Calculated properties

In-Ga-Zn oxide (amorphous, 1:4:1 metal atomic ratio), Ga atom (bonded to 5 O; 3.29 Å from the defect) at interstitial H (charge -1; as a hydroxyl; nearest metals Ga at 2.4 Å, In at 2.4 Å, Ga at 2.6 Å, Ga at 2.7 Å and Ga at 3.3 Å) / r2SCAN (remark: not checked against measurements; a learned potential made the glass; metals trap two of the electrons, and in HSE06 such forms are almost never as stable as charge +1; includes a lasting rearrangement of the glass; without the cell's charged background, about 0.2 eV higher per unit of positive charge; with the core hole its sign may differ) / Ga 1s binding energy shift without final-state effects, relative to the Ga average in the defect-free film: -0.28 eV / initial-state gallium 1s core-electron binding energy minus that of the same atom without the defect: 0.06 eV
one Fe atom on free-standing graphene with a four-atom hole (one C and its three neighbours) / HSE06+rVV10 on r²SCAN+rVV10 geometries (remark: the same calculation in r2SCAN+rVV10 missed its lab check) / binding energy at the global-minimum site with respect to the free atom, positive if bound: 3.33 eV / energy of the most strongly bound site measured from the adatom state on the pristine sheet: -3.19 eV
reaction MoCp(CO)(NO)* → MoCp(CO)* + NO* on Mo(111) / harmonic transition-state theory on rev-vdW-DF2 (remark: this method missed its lab check on barriers; the saddle has no imaginary mode on a rigid slab) / log10 of the rate constant of the forward reaction in s⁻¹ at 200 °C: 10.9 / log10 of the rate constant of the forward reaction in s⁻¹ at 300 °C: 11.1 / log10 of the rate constant of the forward reaction in s⁻¹ at 400 °C: 11.3 / log10 of the reverse rate coefficient in s⁻¹ per surface site at 300 °C, for unit coverages of the reacting species: 10.2
gaseous Sn(NH2)2⁻, doublet, anion of: diamidotin / ωB97X-D3(BJ) / shortest Sn–N bond length (central atom to ligand): 2.129 Å / longest center-to-ligand Sn–N distance: 2.146 Å / N–Sn–N valence angle: 91 deg
neutral S atom interacting with a neutral Rh atom in vacuum, lowest electronic state found, relative to the separate atoms / scalar-relativistic PBE0 (remark: not checked against measurements) / potential energy of interaction with the atoms 0.6 Å apart: 751.3 eV / potential energy of interaction with the atoms 0.7 Å apart: 455.6 eV / potential energy of interaction with the atoms 0.8 Å apart: 279.7 eV / potential energy of interaction with the atoms 0.9 Å apart: 167.1 eV / potential energy of interaction with the atoms 1 Å apart: 99.32 eV / potential energy of interaction with the atoms 1.1 Å apart: 59.20 eV
Ru(0001) (clean surface), reaction C5H7O2* + H2 → Hacac + H* at a full inhibitor layer of acetylacetone (enol) (bound by Hacac → C5H7O2* + ½ H2; 2.5 per nm²), 1.57 nm² cell, gas at 10 Pa / transition-state theory on rev-vdW-DF2//r²SCAN+rVV10 (remark: r2SCAN+rVV10 missed its lab check on layers' densities and losses; the adsorbed molecule has a nearly broken bond; with estimated vibrations) / common logarithm of the forward reaction rate coefficient (per second, from the adsorbed state) at 250 °C: 9.8
CH₃NCH₂CH₂N(ads) on NiAl(110) with Al/Ni termination / rev-vdW-DF2 (remark: this method missed its lab check) / reaction energy to form it from the gases CH₄, NH₃ and H₂: 2.57 eV
the reaction TiNI2* + H* → TiNI* + HI* on N/Ti-terminated TiN(100) / optB88-vdW//rev-vdW-DF2 (remark: this method puts whole depositions too far uphill) / reaction energy for separately adsorbed reactants and products: 2.33 eV
freestanding (011̄2)-oriented α-Al₂O₃ (corundum structure, R3̄c) film 8 cation layers thick, indexed on a 4.8 × 4.8 × 13.0 Å cell, with 1 NH3 taken up on each face per 24 Å² cell / r²SCAN+rVV10 (remark: not checked against measurements) / surface stress σ_s parallel to the 4.75 Å side of the cell (+ tensile, − compressive): 0.02 N/m / in-plane surface stress normal to the 4.75 Å lattice vector (positive = tensile): 0.74 N/m / magnitude of the shear component of the surface stress along the 4.75 Å axis: 0.00 N/m
SiF₂ on Ru/Si-terminated RuSi(110) (CsCl prototype) / rev-vdW-DF2 (remark: this method missed its lab check on binding energies) / adsorption free energy in the harmonic approximation at 200 °C and 10 Pa: -1.04 eV / adsorption free energy in the harmonic approximation at 300 °C and 10 Pa: -0.79 eV / adsorption free energy in the harmonic approximation at 400 °C and 10 Pa: -0.54 eV
glassy InGaZnO₄, O atom (bonded to 4 In; 3.88 Å from the defect) at interstitial H (charge -1; as a hydroxyl; nearest metals Ga at 2.5 Å, In at 2.6 Å, Zn at 2.8 Å, Zn at 2.9 Å and In at 3.1 Å) / LAK on r²SCAN geometries (remark: such values missed their lab check; a learned potential made the glass; it may ionize in a larger cell; metals trap two of the electrons, and in HSE06 such forms are almost never as stable as charge +1) / ¹⁷O quadrupole coupling C_Q (eQV_zz/h): 2.26 MHz
adsorbate-free Pt(111), one impact of a neutral 6.8 eV Xe atom, incident at 30° from the normal, on a line that passes 0.39 Å from Pt at the top and 0.99 Å from Pt 2.3 Å below the top, slab at 0 K, depths below the host's highest atom, negative above it / r²SCAN molecular dynamics (remark: one trajectory, not a mean) / projectile kinetic energy at 130.6 fs: 1.49 eV / projectile kinetic energy at 172.6 fs: 2.01 eV / projectile kinetic energy at 208.6 fs: 2.05 eV / projectile kinetic energy at 244.6 fs: 2.02 eV / projectile kinetic energy at 280.6 fs: 1.99 eV
Gd-substituted polar orthorhombic Hf₀.₅Zr₀.₅O₂ with Gd on 6.25% of cation sites and 1.56% of the O sites vacant to compensate it, (001) film at -3% biaxial strain, one quasi-random Hf15Zr15Gd2O63 cell, uniform polarization reversal with oxygen crossing the cation planes, through Pbcm / r²SCAN+rVV10 (remark: this method missed its lab check; real films switch at far lower fields) / intrinsic coercive field from the maximum slope of the switching path, forward: 17.9 MV/cm / intrinsic coercive field from the maximum slope of the switching path, backward: 15.7 MV/cm
polar orthorhombic ZrO₂ (space group Pca2_1) with 6.25% of the cations replaced by Y and 3.12% of the anions replaced by F, stress-free, one quasi-random Zr30Y2O62F2 cell, uniform polarization reversal with the polar and spacer layers swapping roles / LDA (remark: not checked against measurements) / ferroelectric switching barrier: 55.6 meV per formula unit / energy of the switched state referenced to the as-built state, dopants staying on the same sites: 36.8 meV per formula unit / ferroelectric polarization P_s along c, half of the total reversal 2P_s: 53.2 μC/cm²
Me-amd adsorbed on Si-terminated IrSi(011) (axes b < a < c), Me-amd: N,N'-dimethylacetamidinate / rev-vdW-DF2 / net atoms-in-molecules (AIM) charge of the adsorbate: -0.83 e / work function shift on adsorption at 1 adsorbate per 1.57 nm²: -1.12 eV / ω_max of the adsorbate (harmonic): 3087 1/cm
dissociative electron ionisation of an isolated RuOF molecule into RuO⁺, atomic fluorine and 2 outgoing electrons / ωB97M-V//ωB97X-D3(BJ) (remark: not checked against measurements; a ground state's spin is unsure) / 0 K thermochemical threshold energy: 13.13 eV